Calculated properties

compound & space group & system & method & remark & result \\
\hline
reaction Rh(C2H4)2(acac)* → Rh(C2H4)2* + acac* on Rh(211) precovered with 7.9 O per nm² & - & 1.78 nm² cell, acac: acetylacetonate & harmonic transition-state theory on rev-vdW-DF2 & this method missed its lab check on clean surfaces' barriers; the barrier may be too high, as the path starts above the reactants' lowest state; the saddle has no imaginary mode on a rigid slab; the layer rearranges into a higher form than its reference, and a lower one may exist; any barrier to entering the layer is left out; DFT didn't follow the whole path; may be too fast, as any rise to the separated fragments isn't counted & log10 of the unblocked reaction probability per gas-surface encounter at 300 °C (no blocking by the layer) -5.2 \\
Al substituting for Si at the (101) twin boundary in C54 TiSi2 & - & one solute atom per 0.80 nm², with a the shortest axis and c the longest & DFT (PBEsol) & not checked against measurements & solute-induced change in the work of separation per solute atom in the Rice-Wang model, lowest-energy site on either fracture surface (negative = embrittling) -0.41 eV \\
reaction Sc(Me-amd)3(g) + 1/2 Si2H6(g) → ScSi(s) + 3 C2H4(g) + 6 HCN(g) + 6 H2(g) & - & Me-amd: N,N'-dimethylacetamidinate & RPBE//rev-vdW-DF2 & this method missed its lab check, putting depositions too far uphill & ΔE_rxn (electronic) 11.88 eV; free energy change of the reaction at 200 °C, 1 bar of each gas 1.10 eV; free energy change of the reaction at 300 °C, 1 bar of each gas -0.79 eV; free energy change of the reaction at 400 °C, 1 bar of each gas -2.68 eV \\
In-Ga-Zn oxide (amorphous, 2:3:1 metal atomic ratio) & - & H atom (neighbours Ga at 1.53 Å (which has 3 O); nearest O at 2.33 and 2.36 Å) at an O vacancy holding one H (charge 0; as H on metal; the missing O was bonded to 2 In and 2 Ga; nearest metals Ga at 2.0 Å, In at 2.1 Å, Ga at 2.2 Å, In at 2.2 Å and Zn at 3.4 Å) & LAK on r²SCAN geometries & a learned potential made the glass; it may ionize in a larger cell; this form is never the stable one in HSE06 & site-projected s spin magnetisation (PAW sphere) 0.016 electrons \\
metal-insulator-metal stack (amorphous Al2O3, W(110) electrodes, O excess of 6.2 atoms/nm²) & - & O atom (bonded to 3 Al at 1.75 to 1.80 Å; 2.4 Å from the defect's centre; 3.4 Å into the amorphous Al2O3 from the electrode's outer plane) at F on O's site (1.8 Å into the amorphous Al2O3 from the electrode's outer plane) in a stack & PBEsol ΔSCF on r²SCAN geometries & atoms' shifts narrowly missed their lab check; one small model of the interface; the stack has a lower, rebuilt form; includes a wider rearrangement of the stack; atoms move off their sites; the shift's zero is unsure by a few tenths of an eV & O 1s binding energy minus its average over sites 3 to 5.5 Å from the metal in amorphous Al2O3 without the defect -0.47 eV; frozen-orbital (initial-state) contribution to the O 1s BE shift relative to the mean line of defect-free amorphous Al2O3 at 3–5.5 Å from the metal -0.61 eV; O 1s ΔBE, final-state part (ref. mean line 3–5.5 Å from the metal in defect-free a-Al2O3) 0.14 eV \\
corundum (aluminum oxide) & - & C–Ge defect pair (C_O–Ge_Al), charge +1, spin 1, about C1 symmetry, nucleus: O with 4 Al at 1.86 to 2.00 Å, 2.68 Å from the atom with the most spin & HSE06 hybrid DFT & - & ¹⁷O A-tensor eigenvalue of smallest magnitude -8.26 MHz; oxygen-17 hyperfine interaction tensor eigenvalue with the middle absolute value -8.29 MHz; largest-magnitude principal value of the ¹⁷O hyperfine tensor -19.6 MHz; core spin-polarisation contribution to A_iso(¹⁷O) 2.71 MHz \\
orthorhombic ordered Mg0.5Zn0.5O & Pmc2_1 & Mg-site Pb (Pb_Mg), ordered phase of the alloy, optimal growth conditions for incorporation, chemical potentials of 0 eV (Pb) and -3.45 eV (Mg) relative to their elemental references & r²SCAN with HSE06 band edges & the host itself is unstable; the chemical potentials are unsure; an unsure finite-size correction; not checked against measurements & charge-state +2 formation energy (E_F at the VB maximum) -2.27 eV \\
BN & F-43m & C on B's site next to a vacancy of B, charge -1, spin 1/2, about Cs symmetry, nucleus: B with 4 N at 1.48 to 1.60 Å, 3.05 Å from the atom with the most spin, mean of 2 alike & HSE06 hybrid DFT & in a test radical the isotropic part was over 25% off the all-electron value & smallest-magnitude principal value of the ¹¹B hyperfine tensor -1.82 MHz; intermediate-magnitude principal value of the ¹¹B hyperfine tensor -3.50 MHz; boron-11 HFC principal value (largest in magnitude) -4.12 MHz; core polarisation term of the ¹¹B isotropic HFCC 0.32 MHz \\
amorphous In-Ga-Zn oxide (In:Ga:Zn = 5:1:3) & - & 11 non-hydroxyl O atoms (those within 4 Å of the defect) at interstitial H (charge +1; as a hydroxyl; nearest metals Zn at 2.6 Å, In at 2.6 Å, In at 2.7 Å, In at 2.7 Å and In at 2.8 Å) & r2SCAN meta-GGA & not checked against measurements; a learned potential made the glass; without the cell's charged background, about 0.2 eV higher per unit of positive charge & average initial-state O 1s core-level binding energy shift relative to the same atoms in the defect-free structure 0.07 eV \\
the aqueous reaction HOCl + SiH(SiH3)(OSiH3)2 → HCl + SiH(OSiH3)3 & - & undissociated molecules at 1 mol/L in pure water, no explicit solvent & LC-ωPBE-D3(BJ)/SMD//B3LYP-D4 & checked against only a few measurements & ΔG_rxn at 25 °C -459.5 kJ/mol \\
A-type lanthana & - & La-site Co (Co_La), charge -1, spin 3/2, about C3v symmetry, nucleus: O with 5 La at 2.41 to 2.82 Å, 3.55 Å from the atom with the most spin, mean of 3 alike & r²SCAN on HSE06 geometries & - & nuclear quadrupole coupling constant of ¹⁷O 1.26 MHz; spin density integrated over the atom's Voronoi cell 0.003 electrons \\
a shorted capacitor of polar (Pca21) Hf0.5Zr0.5O2 (111) between Ir(111) electrodes & - & 6 cation planes thick, ordered alloy, fcc Ir strained to fit the film, abrupt single-domain model, polarization counted from cubic fluorite, with 1/2 O removed and 1/2 F added for each outermost cation at its top interface, polarized toward the top interface & TASK on r²SCAN+rVV10 geometries & not checked against measurements & out-of-plane electric field E_z inside the film (negative if antiparallel to P) -0.3 MV/cm \\